Computed values

| crystal | system | method | remark | result |
|---|---|---|---|---|
| gaseous Al(allyl)Me2 | name: (allyl)dimethylaluminium | r²SCAN-D4//ωB97X-D3(BJ) | not checked against measurements; the ion is at best metastable | adiabatic electron affinity 0.09 eV; negative-ion vertical detachment energy 0.92 eV |
| wurtzite Al0.75Sc0.25N with compensating vacancies on 2.08% of the cation sites and compensating vacancies on 2.08% of the N sites | stress-free, one quasi-random Al35Sc12N47 cell | DFT (LDA) | the same calculation in r2SCAN+rVV10 missed its lab check | thickness-mode electromechanical coupling coefficient kt² 24.7 % |